First-principles data

B2 MgAg [Pm-3m] / SCAN / density of states within about 0.2 eV of the Fermi energy 0.262 states/eV per atom / mean magnitude of the group velocity on the Fermi surface 13.40 10⁵ m/s / G_Hill 37.84 GPa / Hill Young's modulus EH 97.70 GPa / c11 105.5 GPa / c12 64.07 GPa; vs lab value: C11 84 GPa (B2, single crystal, 298 K), C12 56 GPa (B2, single crystal, 298 K)
Nb1 Si6 Ta1 Ti1 [P2] / DFT (PBEsol) / density of states within about 0.2 eV of the Fermi energy 0.250 states/eV per atom